First-principles data

Si + Cl system (two neutral atoms in free space), collision: head-on, energy: CM frame, electronic state: lowest found by scalar-relativistic PBE0 (remark: not checked against measurements) → distance of closest approach at 1000 eV 0.4219 Å, distance of closest approach at 3000 eV 0.2563 Å
Ni + La system (two neutral atoms in free space), collision: head-on, energy: CM frame, electronic state: lowest found by scalar-relativistic CCSD(T) (remark: not checked against measurements) → distance of closest approach at 1 eV 1.705 Å, distance of closest approach at 3 eV 1.634 Å, distance of closest approach at 10 eV 1.489 Å, distance of closest approach at 30 eV 1.303 Å, distance of closest approach at 300 eV 0.860 Å, distance of closest approach at 1000 eV 0.635 Å
Ba + Os system (two neutral atoms in free space), collision: head-on, energy: CM frame, electronic state: lowest found by scalar-relativistic ωB97M-V (remark: not checked against measurements) → distance of closest approach at 300 eV 1.018 Å, distance of closest approach at 1000 eV 0.766 Å, distance of closest approach at 3000 eV 0.565 Å
Ca + In system (two neutral atoms in free space), collision: head-on, energy: CM frame, electronic state: lowest found by scalar-relativistic PBE0 (remark: not checked against measurements) → distance of closest approach at 1 eV 2.340 Å, distance of closest approach at 3 eV 2.095 Å, distance of closest approach at 10 eV 1.757 Å, distance of closest approach at 30 eV 1.439 Å, distance of closest approach at 100 eV 1.107 Å, distance of closest approach at 300 eV 0.835 Å
Ti + Hf system (two neutral atoms in free space), collision: head-on, energy: CM frame, electronic state: lowest found by scalar-relativistic Hartree-Fock (remark: not checked against measurements) → distance of closest approach at 300 eV 0.840 Å, distance of closest approach at 1000 eV 0.615 Å, distance of closest approach at 3000 eV 0.4406 Å
an isolated pair of neutral H and Hg atoms, lowest electronic state found, head-on collision, by centre-of-mass energy by scalar-relativistic ωB97M-V (remark: not checked against measurements) → distance of closest approach at 1000 eV 0.2277 Å, distance of closest approach at 3000 eV 0.1327 Å
an isolated pair of neutral Sr and Lu atoms, lowest electronic state found, head-on collision, by centre-of-mass energy by scalar-relativistic PBE0 (remark: not checked against measurements) → distance of closest approach at 1 eV 2.521 Å, distance of closest approach at 3 eV 2.200 Å, distance of closest approach at 10 eV 1.820 Å, distance of closest approach at 30 eV 1.505 Å, distance of closest approach at 100 eV 1.188 Å, distance of closest approach at 300 eV 0.931 Å
Al + W system (two neutral atoms in free space), collision: head-on, energy: CM frame, electronic state: lowest found by scalar-relativistic CCSD(T) (remark: not checked against measurements) → distance of closest approach at 300 eV 0.784 Å
an isolated pair of neutral Nb and Ir atoms, lowest electronic state found, head-on collision, by centre-of-mass energy by scalar-relativistic PBE0 (remark: not checked against measurements) → distance of closest approach at 300 eV 0.948 Å, distance of closest approach at 1000 eV 0.719 Å, distance of closest approach at 3000 eV 0.527 Å
Ga + Y system (two neutral atoms in free space), collision: head-on, energy: CM frame, electronic state: lowest found by scalar-relativistic LDA (remark: not checked against measurements) → distance of closest approach at 1000 eV 0.609 Å, distance of closest approach at 3000 eV 0.428 Å
Al + Cr system (two neutral atoms in free space), collision: head-on, energy: CM frame, electronic state: lowest found by scalar-relativistic ωB97M-V (remark: not checked against measurements) → distance of closest approach at 1 eV 1.931 Å, distance of closest approach at 3 eV 1.746 Å, distance of closest approach at 10 eV 1.440 Å, distance of closest approach at 30 eV 1.169 Å, distance of closest approach at 100 eV 0.908 Å, distance of closest approach at 300 eV 0.656 Å
an isolated pair of neutral Rb and Nb atoms, lowest electronic state found, head-on collision, by centre-of-mass energy by scalar-relativistic CCSD(T) (remark: not checked against measurements) → distance of closest approach at 10 eV 1.751 Å, distance of closest approach at 30 eV 1.478 Å, distance of closest approach at 100 eV 1.173 Å, distance of closest approach at 300 eV 0.906 Å, distance of closest approach at 1000 eV 0.642 Å, distance of closest approach at 3000 eV 0.4616 Å